At the PW91 level, ClTl (Pm-3m, cubic) shows a calculated E_g of 2.14 eV. In the lab, it shows a band gap of 3.2 eV (cubic).